TASK predicts that interstitial O near the SiO2/4H-SiC interfaces on both polar faces (model 3) (SiO2/4H-SiC interface 1 (Si face, (0001)), 5.6 Å into the 4H-SiC, bonded to 1 C and 2 Si for q = +2, to 4 Si for q = -2) (remark: one site in one model; one charge is only metastable; a charge may be bound only by the small cell; the same calculation in HSE06 missed its lab check) has a thermodynamic transition level ε(0/-1) relative to the 4H-SiC valence band maximum of 3.37 eV.